## B2 AuCd (Pm-3m, cubic)
r2SCAN with spin–orbit coupling results
remark: not checked against measurements; the lattice has imaginary phonons at 295 K in one or more functionals
ballistic conductance per unit area across the (001) plane: 0.804 ×10¹⁵ S/m²
ballistic conductance per unit area across the (110) plane: 0.786 ×10¹⁵ S/m²
ballistic conductance per unit area across the (111) plane: 0.817 ×10¹⁵ S/m²
direction-averaged specific Sharvin conductance: 0.798 ×10¹⁵ S/m²

## amorphous indium gallium zinc oxide (In:Ga:Zn = 4:2:3 in atomic ratio) with interstitial oxygen, at a site where it rests at charge 0 as a peroxide ion, with O bonded to Ga at 1.92 Å, Zn at 2.08 Å, and O bonded to Zn at 1.94 Å, Zn at 1.99 Å
DD-PBE0 results
remark: a learned potential made the glass; not checked against measurements, and a related check on crystals missed; a single hole may be bound too weakly; one site in one model
(1−/0) acceptor level below the conduction band: 0.78 eV
(2−/1−) double acceptor level below the conduction band: 1.57 eV
acceptor ionization energy (1−/0): 2.32 eV
(2−/1−) double acceptor level above the valence band: 1.53 eV

## gas-phase reaction MnCp(CO)2(OH2) → MnCp(CO)2 + H2O
CCSD(T)//PBE0-D3(BJ) results
remark: a ground state's spin is unsure; a large T1 diagnostic
BDE at 298 K: 81.3 kJ/mol

## the gas-phase dissociative electron attachment e⁻ + LaHEt2 → LaHEt⁻ (rearranged) + C2H5
CCSD(T)//ωB97X-D3(BJ) results
remark: not checked against measurements; spin-contaminated
reaction threshold energy from thermochemistry at 0 K: 1.85 eV

## CaHfO3 crystallized in a perovskite lattice, (001) film at -3% biaxial strain, space group P21/m, pseudocubic axes a ≤ b, single domain at 0 K and fixed strain
LDA results
remark: not checked against measurements
effective dielectric constant perpendicular to the film plane over a ±1 MV/cm field range: 32.6
out-of-plane induced polarization at 1 MV/cm: 2.79 μC/cm2
energy density ∫E dP on charging to 1 MV/cm along the surface normal: 1.40 J/cm³

## wurtzite ZnO with Mg on 33.3% of the cation sites, (0001) film at -3% biaxial strain, one quasi-random Zn32Mg16O48 cell, uniform polarization reversal through the layered hexagonal structure
r²SCAN results
remark: not checked against measurements
ferroelectric switching barrier: 352.0 meV per formula unit
energy of the switched state referenced to the as-built state, dopants staying on the same sites: -0.1 meV per formula unit

## clean (0001) surface of ruthenium, reaction Ru(tmm)(CO)3 → C7H5O3Ru* + H* (by C-H scission; Ru(tmm)(CO)3 = tricarbonyl(trimethylenemethane)ruthenium) at a full inhibitor layer of methanesulfonic acid (bound by MeSO3H → CH3SO3* + ½ H2; 5.7 per nm²), 1.57 nm² cell
optB88-vdW//r2SCAN+rVV10 results
remark: not checked against measurements; a higher saddle may lie on the way; an inhibitor lifts off the surface, over an unknown barrier; includes a rearrangement of the surface; the inhibitors move aside, over an unknown barrier
transition-state energy referenced to the reactants at infinite separation: 2.16 eV
activation barrier relative to the adsorbed state: 2.69 eV
E_TS(inhibited) − E_TS(uninhibited), each at its best site: 4.89 eV

## corundum (Al2O3), N–vacancy complex (N_O–V_O), charge +2, spin 1/2, about C1 symmetry, nucleus: Al with 4 O at 1.80 to 1.92 Å and 1 N at 1.92 Å, 1.92 Å from the atom with the most spin
PBEsol on HSE06 geometries results
²⁷Al nuclear quadrupole coupling constant (NQCC): 9.81 MHz
integrated spin magnetization in the atom's Voronoi volume: -0.005 electrons